Task: estimate the HSE06 result for Dy6 O12 Ti1 Zn1 (Cm, #8) (remark: 4f levels left out).
Answer: computed energy gap 5.14 eV

Q: What does r2SCAN+rVV10 give for Na1 Nb1 Te2 (P63/mmc, #194)?
A: The computed energy gap is 0.63 eV.

Task: estimate the HSE06 result for As1 Cd2 P1 (P21/c, #14).
Answer: computed energy gap 0.89 eV

Task: estimate the HSE06 result for Mg4Ag3AuSb4 (I-4c2).
Answer: computed energy gap 0.18 eV

Q: What does HSE06 give for Ru2 W1 Zn1 (Fm-3m, #225)?
A: The computed energy gap is 0.00 eV.

Task: estimate the HSE06 result for Ir1 Os6 Re1 (Pmm2, #25).
Answer: computed energy gap 0.00 eV

Task: estimate the HSE06 result for Bi1 Cs3 Te3 (Pnma, #62).
Answer: computed energy gap 1.70 eV

Q: What does HSEsol give for Ga1 In1 Te2 (I4/mcm, #140)?
A: The computed energy gap is 0.00 eV.

Task: estimate the r2SCANh result for As1 Ga3 S3 (R3m, #160).
Answer: computed energy gap 2.06 eV

Task: estimate the r2SCAN result for Gd1 H2 O2 Y1 (Pmc21, #26).
Answer: computed energy gap 3.12 eV

Task: estimate the HSE06 result for Cs1 Ga1 Sb4 (Pnma, #62).
Answer: computed energy gap 0.89 eV

Task: estimate the r2SCAN+rVV10 result for Mg1 Te1 (R-3m, #166).
Answer: computed energy gap 1.74 eV
As measured, Mg1 Te1 (phase not stated) has a band gap of 3.5 eV (approximate value).

Task: estimate the HSE06 result for Ag2 As2 Ga1 Nb1 O10 (Pna21, #33).
Answer: computed energy gap 3.83 eV

Task: estimate the r2SCAN+rVV10 result for CdInSbTe (R3m).
Answer: computed energy gap 0.52 eV

Q: What does HSE06 give for AgAlP2Se3S3 (P-3)?
A: The computed energy gap is 2.56 eV.

Task: estimate the HSE06 result for B1 Be2 Cu1 Se4 (I-42m, #121).
Answer: computed energy gap 3.06 eV